Q: What does DFT-PBEsol give for YAl3Ga2N6 in P3m1 (-1.2% biaxial strain in the (0001) plane)?
A: The unit-cell edge length a is 2.976 angstrom, the cell length c is 14.79 angstrom, the mass per unit volume is 5.760 g/cc, the average distance from each atom to its closest neighbor is 2.089 angstrom, the shortest center-to-vertex distance in the Y coordination polyhedron is 2.290 angstrom and the distance from Y to its farthest first-shell neighbor is 2.292 angstrom.

Q: What does DFT-PBE give for a nanosheet of Sb2SeTe2?
A: The unit-cell edge length a is 4.232 angstrom, the average distance from each atom to its closest neighbor is 3.007 angstrom, the geometric thickness (center to center of the outermost atoms) is 7.094 angstrom, the shortest center-to-vertex distance in the Se coordination polyhedron is 3.039 angstrom and the distance from Se to its farthest first-shell neighbor is 3.039 angstrom.

Q: What does rev-vdW-DF2 give for Sn2MgO3 in P4/nmm (-2.25% biaxial strain in the (001) plane)?
A: The unit-cell edge length a is 3.828 angstrom, the cell length c is 14.09 angstrom, the mass per unit volume is 4.982 g/cc, the average distance from each atom to its closest neighbor is 2.140 angstrom, the shortest center-to-vertex distance in the Mg coordination polyhedron is 1.933 angstrom and the distance from Mg to its farthest first-shell neighbor is 1.933 angstrom.

Q: What does DFT-PBE give for ordered Hg0.5Zn0.5S in R3m ((0001) biaxial strain, ε = +2%)?
A: The unit-cell edge length a is 4.109 angstrom, the cell length c is 19.71 angstrom, the mass per unit volume is 5.705 g/cc, the average distance from each atom to its closest neighbor is 2.431 angstrom, the shortest center-to-vertex distance in the Zn coordination polyhedron is 2.345 angstrom and the distance from Zn to its farthest first-shell neighbor is 2.463 angstrom.